vdW-DF-cx predicts that monoclinic BiSbTe3 in P2/m (+1% uniaxial strain along [010]) has an axial stress under uniaxial loading (tensile positive) of 0.410 GPa. GGA-PBE predicts that tetragonal KNi4In2 in I4/mcm has a maximum site-projected spin moment of 0.000 μ_B. PET-OMat-S (machine-learned potential) predicts that monoclinic MnNiSb6 in C2/m has a bulk modulus B0 of 63 GPa. PBE+D3(BJ) predicts that rhombohedral GeC in R-3m (at 6 GPa) has a theoretical density of 5.230 g cm⁻³ and a ΔV/V of -13.25 %. r²SCAN predicts that monoclinic Ta3Nb4VN8 in Cm (-2.4% biaxial strain in the (001) plane) has a maximum first-shell bond length around tantalum of 2.263 Å and an out-of-plane strain normal to (001) of 1.061 %. HSE predicts that tetragonal Hf2TiSiO8 in I-4m2 has a calculated minimum direct band gap of 5.551 eV. r²SCAN gives KNa3Mn4F12 in Pm a maximum site-projected spin moment of 4.600 μ_B. GGA-PBEsol predicts that trigonal LuAgZnP2 in P3m1 (+2% uniaxial strain along [0001]) has a V/N of 18.3 Å^3/atom.